First-principles data

Within PBEsol, KAgH2 [C2/m] is found to have a mean distance between the silver site and the 4 closest atoms of 1.894 Å.
HgBiOS [C2] was studied in PBEsol, where its incompressibility equals 38 GPa.
ZrAlC2 [P4/mmm] was studied in r2SCAN, where its ρλ figure of merit for basal-plane transport equals 11.76 10⁻¹⁶ Ω m² and its ρ_0 × λ (∥ c) equals 4.586 10⁻¹⁶ Ω m².
BaIn2AgZn [I4mm] was studied in r2SCAN+D3(BJ)+SOC, where its atomic volume equals 25.4 Å^3/atom.
Mg4ZnCdO6 [C2/m] was studied in r2SCAN, where its highest zone-center phonon frequency of the computed cell equals 576.9 1/cm and its excess enthalpy over a mechanical mixture of Immm Mg2CdO3 and Immm Mg2ZnO3 equals 8.287 meV per atom.
Within HSE06, RbLiGeF6 [P312] is found to have an effective mass of electrons of 0.63 m₀.
Within r2SCAN, zinc blende BAs (+5.4% shear strain between [110] and [001]) is found to have an energy relative to the unstrained structure of 19.64 meV per atom and a tangential stress of 8.492 GPa.
Within rVV10, Sb3GaSeS3Te2 [Cm] is found to have a directionally averaged hole effective mass (harmonic mean) of 0.454 m₀, a highest zone-center phonon frequency of the computed cell of 265.0 1/cm and an excess enthalpy over a mechanical mixture of Cm Sb3GaSe4Te2 and Cm Sb3GaS4Te2 of -2.880 meV per atom.